First-principles data

With MACE-MPA-0 (machine-learned potential), we obtain for the (010) face of monoclinic Au6InSc2 (space group C2/m, No. 12) (15.0-Å-thick slab) a surface energy per unit area of 0.87 J/m².
Calculations on the (11-20) face of hexagonal AuBaGe (space group P-6m2, No. 187) (8.9-Å-thick slab) with DFT (LDA) (remark: doubtful: it includes the strain energy of another functional's geometry) yield a surface energy per unit area of 0.99 J/m².
With BEEF-vdW, we obtain for the (101) face of tetragonal Ga3Nb4V (space group I4/mcm, No. 140) (8.9-Å-thick slab) (remark: doubtful: it includes the strain energy of another functional's geometry) a surface energy per unit area of 2.21 J/m².
With OFR2, we obtain for the (100) face of orthorhombic chromium monoboride (8.7-Å-thick slab) (remark: doubtful: it includes the strain energy of another functional's geometry) a surface energy per unit area of 4.29 J/m².
Calculations on the (010) face of monoclinic Mg3N4SnSr (space group Cm, No. 8) (5.2-Å-thick slab) with PET-OMAD-S (machine-learned potential) yield a surface energy per unit area of 1.57 J/m².
With r2SCAN+rVV10, we obtain for the (110) surface of SrCa3Ge2 (space group Pmc21) (12.8 Å film) a surface energy per unit area of 0.86 J/m².
Calculations on the (110) face of triclinic As2CdGeRb (space group P-1, No. 2) (12.5-Å-thick slab) with HISS (remark: doubtful: it includes the strain energy of another functional's geometry) yield a surface energy per unit area of 0.28 J/m².
With DFT (r2SCAN), we obtain for the (001) face of orthorhombic Ag4Zr (space group Immm, No. 71) (21.8-Å-thick slab) a surface energy per unit area of 0.96 J/m².
With hybrid DFT (HSE06), we obtain for the (10-10) face of rhombohedral GeSc2Se (space group R-3m, No. 166) (4.4-Å-thick slab) (remark: doubtful: it includes the strain energy of another functional's geometry) a surface energy per unit area of 1.10 J/m².
Calculations on the (001) face of monoclinic Au5In2 (space group C2/c, No. 15) (15.0-Å-thick slab) with DFT (r2SCAN) (remark: doubtful: it includes the strain energy of another functional's geometry) yield a surface energy per unit area of 0.81 J/m².
In experiments on V (bcc, Im-3m), the mean surface energy is 2.5 J/m². Calculations on the (001) surface of V (space group Pm-3n) (6.5 Å film) with MEAM (force field) yield a surface energy per unit area of 2.39 J/m².
Calculations on the (10-10) face of hexagonal AlCo3Nb2 (space group P6_3/mmc, No. 194) (8.4-Å-thick slab) with HSEsol (remark: doubtful: it includes the strain energy of another functional's geometry) yield a surface energy per unit area of 2.98 J/m².